Formula; Case; Theory; Remark; Adsorption energy (negative if bound) [eV]
AsEt3 adsorbed on hydroxylated α-Al2O3(0001), with 15.3 bridging OH per nm²; coverage 0.73 per nm², intact; RPBE-D3//r²SCAN+rVV10; not checked against measurements; -0.75
SiCl4 on α-cristobalite SiO2(101) with 4.9 Si-H/nm²; coverage 0.61 per nm², intact; r²SCAN+rVV10; not checked against measurements; -0.32
RuCp2 adsorbed on Si(100)-(2×1), with one OH and one H on each dimer, and every OH on the same side of the row; coverage 0.85 per nm², intact; CCSD(T)-corrected RPA+rSE//r²SCAN+rVV10; not checked against measurements; -0.72
ZrCp(NMe2)3 adsorbed on amorphous HfO2 with 6.7 OH per nm²; coverage 0.84 per nm², intact; HSE06-D3//r²SCAN+rVV10; "not checked against measurements; one small patch, and a learned potential made the glass; a bond of the surface opens"; -1.65
Ta(NMe2)5 adsorbed on Ru(0001), with a full layer of H in fcc hollows; coverage 0.99 per nm², intact; r²SCAN+rVV10; "not checked against measurements; at best metastable, as a reacted form is lower in r2SCAN+rVV10"; -1.05